SrPt2Sb2 in I4/mmm | r2SCAN | total DOS at the Fermi energy calculated with SOC: 0.38 per eV per atom
Y2Ni2Pt in Immm | r2SCAN | total DOS at the Fermi energy calculated with SOC: 0.82 per eV per atom | cohesive energy including spin-orbit coupling: 5.17 eV atom⁻¹
Ta2NbTe2Se4 in P3m1 | r2SCAN+rVV10 | total DOS at the Fermi energy calculated with SOC: 0.48 per eV per atom
VW2B2 in P4/mbm | r2SCAN | total DOS at the Fermi energy calculated with SOC: 0.41 per eV per atom | cohesive energy including spin-orbit coupling: 6.98 eV atom⁻¹
Ti2Fe2RuIrAl2 in P-4m2 | r2SCAN | total DOS at the Fermi energy calculated with SOC: 0.35 per eV per atom | cohesive energy including spin-orbit coupling: 5.43 eV atom⁻¹
GdSb2 in Cmce | r2SCAN+rVV10 | total DOS at the Fermi energy calculated with SOC: 0.24 per eV per atom
Sr2Ca3Sn4 in P2_1/c | r2SCAN | total DOS at the Fermi energy calculated with SOC: 0.75 per eV per atom
body-centered cubic Hg | r2SCAN | total DOS at the Fermi energy calculated with SOC: 0.20 per eV per atom
SrPd2Sb in R-3m | r2SCAN | total DOS at the Fermi energy calculated with SOC: 0.45 per eV per atom
NbPd2Au in Pmmn | r2SCAN | total DOS at the Fermi energy calculated with SOC: 0.61 per eV per atom
PtInSb in P4/nmm | r2SCAN | total DOS at the Fermi energy calculated with SOC: 0.42 per eV per atom
Zr8Sn4CN3 in P-3m1 | r2SCAN | total DOS at the Fermi energy calculated with SOC: 0.38 per eV per atom